compound, symmetry, method, result
Sr6Ga2RuO12, C2/m, r²SCAN, Sr-projected ⟨ωph⟩ 136 cm^-1; Ga-projected ⟨ωph⟩ 231 cm^-1; Ru-projected ⟨ωph⟩ 278 cm^-1; O-projected ⟨ωph⟩ 373 cm^-1
ScNbCo2Bi2, "Pmn21, #31", r²SCAN, average self-force constant of Sc 129 N/m; average self-force constant of Nb 189 N/m; average self-force constant of Co 161 N/m; average self-force constant of Bi 187 N/m